{"compound": "Ga2SeS", "space_group": "P3m1", "system": "sheet, 4 layers", "method": "PBE+D3(BJ)", "CBM depth below vacuum [eV]": 3.93}
{"compound": "W2SSe3", "space_group": "C2/m, monoclinic", "system": "sheet, thickness of 2 layers", "method": "r²SCAN+D3(BJ)", "remark": "doubtful", "CBM effective mass [m₀]": 0.51}
{"compound": "TiNbRu2", "space_group": "Fm-3m", "system": "(110) surface, 8.7 Å film", "method": "DFT-PBEsol", "work function [eV]": 4.55}
{"compound": "wurtzite magnesium oxide", "space_group": "P63mc, hexagonal", "system": "nitrogen atom occupying an oxygen lattice site, 2.78% N doping", "method": "DFT-PBE", "calculated maximum bandgap in the neighbourhood of the Fermi energy [eV]": 2.035, "calculated HOMO-LUMO energy gap ΔE_HL [eV]": 0.582, "measured": "undoped MgO (NaCl type, Fm-3m): band gap 8.0 eV"}